1. NiSi2 (Fm-3m, cubic), random distribution of B on the Si sublattice, 5.8 per 100 lattice sites, or 9% of the Si sites: DFT (PBEsol) typical spacing from one boron atom to the closest other boron atom 3.62 Å, typical interatomic distance from boron to the closest nickel atom 2.22 Å, typical interatomic distance from boron to the closest silicon atom 2.52 Å, typical spacing from one nickel atom to the closest other nickel atom 3.68 Å, typical interatomic distance from nickel to the closest silicon atom 2.28 Å, typical spacing from one silicon atom to the closest other silicon atom 2.63 Å